Simulation summary

* tetragonal Ag₂I₄Te (space group I4/m), (100)-plane biaxial strain: +0.8%: GFN1-xTB (tight binding) V/N 36 A^3/atom
* CsLiGa2S4 (space group I-4): LDA (remark: doubtful: it includes the strain energy of another functional's geometry) formation energy per atom -1.0 eV atom⁻¹
* tetragonal Hf₂N₂S (space group I4/mmm): HSE (remark: doubtful) average electron effective mass 0.35 mₑ
* COS (space group R3m), at 4.5 GPa: HSE06+D3 lowest zone-centre optic mode frequency (negative when imaginary) 158.8 cm-1
* cubic AuLiMgZr (space group F4̄3m): HSE calculated Eg^dir 0.587 eV
* CaZrO3 (space group R-3c): HSE mass density 4.535 g cm⁻³, cell parameter a 5.699 angstrom, lattice parameter c 14.01 angstrom, mean Ca-site bond distance (CN = 12) 2.878 angstrom [observed: CaZrO3 (perovskite type, Pnma): density = 4.621 g/cm³ (X-ray cell volume)]
* orthorhombic Ge₅Sn (space group Imm2), (010) plane strained biaxially by +4.5%, remaining dimensions unchanged: vdW-DF3-opt1 calculated band gap 0.0 eV
* trigonal LaPdPt₂Si₂ (space group P3̄m1): r²SCAN (ρλ)_c 120.8 10⁻¹⁶ Ω m²
* rhombohedral As₂BeCs₄ (space group R3̄m), with the lattice vectors of Cs₄BeP₂: MACE-MPA-0 (machine-learned potential) (remark: without LO-TO splitting) highest-frequency Γ mode without LO–TO splitting 811 cm-1
* orthorhombic Al₂In₂Sb₅Tl (space group Imm2), at a pressure of 6 GPa: LDA V/N 29 A^3/atom
* monoclinic O₇Pb₂SrZr (space group C2): GGA-PBEsol harmonic mean of the directional hole effective masses 2.036 mₑ, shear modulus (VRH average) 50.03 GPa, E_Hill 129.7 GPa, Poisson's ratio (Hill) 0.296, longitudinal wave velocity of the polycrystalline aggregate 4.753 km s⁻¹
* trigonal GaIn₂NSb₂ (space group P3m1), (112̄0)-plane biaxial strain: -1.5%: LDA DOS within ~0.2 eV of EF 0.217 states/eV per atom, strain energy 3.559 meV atom⁻¹, average in-plane stress (σxx + σyy)/2 (tensile > 0) -1.641 GPa
* monoclinic Al₄Ga₂InP₇ (space group Cm): HSE calculated band gap 2.0 eV
* orthorhombic Pb₂Y (space group Cmcm), (100)-plane biaxial strain: +1.5%: HSE (remark: doubtful) DOS within ~0.2 eV of EF 0.447 states/eV per atom
* rhombohedral NaS₂Zr (space group R3̄m): HSE formation energy per atom -1.7 eV atom⁻¹
* Cd4HgZnS6 (space group P3m1): TASK harmonic mean of the directional hole effective masses 0.502 mₑ
* trigonal Al₂AsP (space group P3m1), at a pressure of 2 GPa: HSE calculated Eg^dir 2.845 eV
* tetragonal GaZn₂Zr (space group I4/mmm): LDA V/N 16 A^3/atom
* YCd2BiO6 (space group R3): GW (G₀W₀@HSE06) calculated band gap 3.2 eV
* trigonal AlIn₂P₂Sb (space group P3̄m1): GGA-PBEsol bulk modulus B0 76 GPa
* tetragonal Ir₂RuW (space group I4̄m2), with the lattice vectors of WRuNi₂: r²SCAN lowest zone-centre optic mode frequency (negative when imaginary) 179.1 cm-1
* tetragonal NbSbZr (space group I4/mmm), (100)-plane biaxial strain: -1%: PET-MAD-S 1.6 (machine-learned potential) strain energy 1.108 meV atom⁻¹, average in-plane stress (σxx + σyy)/2 (tensile > 0) -0.751 GPa
* tetragonal AgGa₂LiS₄ (space group I4̄2m), (001)-plane biaxial strain: +1.2%: LDA lowest zone-centre optic mode frequency (negative when imaginary) 62.90 cm-1
* monoclinic Ca₂MnN₂ (space group C2/m): HSE calculated band gap 0.8 eV
* SrZrO2Te (space group P4mm): GGA-PBEsol shear modulus (VRH average) 33.11 GPa, E_Hill 88.28 GPa, C11 178.7 GPa, C12 52.59 GPa, C13 66.37 GPa
* rhombohedral MoO₆Zn₃ (space group R3): GGA-PBEsol static dielectric constant ε0 29
* Sn4CdS3Se2 (space group I4mm): vdW-DF-cx V/N 25 A^3/atom
* monoclinic I₆LuSb (space group C2): rVV10 lowest zone-centre optic mode frequency (negative when imaginary) 35.51 cm-1
* triclinic Cu₄GeS₃Se₅SiZn₂ (space group P1): HSE mass density 4.922 g cm⁻³, average nearest-neighbor distance ⟨dNN⟩ 2.283 angstrom, cell parameter a 6.357 angstrom, cell length b 6.754 angstrom, lattice parameter c 7.675 angstrom, average distance from Si to its 4 nearest neighbors 2.226 angstrom
* Al2B2NAs3 (space group Cm): MACE-MPA-0 (machine-learned potential) lowest zone-centre optic mode frequency (negative when imaginary) 75.09 cm-1
* trigonal S₂Se₄Sn₂Ti (space group P3̄m1), (0001)-plane biaxial strain: +3%: PBEsol+DMFT calculated band gap 0.3 eV
* CsLiTiF6 (space group P312): GGA-PBEsol C13 15.67 GPa, C33 41.20 GPa, C44 11.51 GPa, Poisson's ratio (Hill) 0.305, longitudinal wave velocity of the polycrystalline aggregate 3.530 km s⁻¹, polycrystalline transverse sound velocity 1.868 km s⁻¹